Calculated properties

Within r2SCAN with semicore states, an In atom (bonded to 5 O at 2.07 to 2.24 Å) in reduced-density amorphous InGaZnO4 (ρ = 5.53 g cm⁻³) (defect-free, melt-quenched sample 7) (remark: such values missed their lab check, which had only other elements; a learned potential made the glass) is found to have a C_Q(¹¹⁵In) of 329 MHz.